DFT results

[WC] Ga2Zn2VZrHf2 in #21 (remark: doubtful: it includes the strain energy of another functional's geometry): energy of mixing from HfZrZnGa and HfVZnGa in the I-4m2 structure = 26.15 meV/atom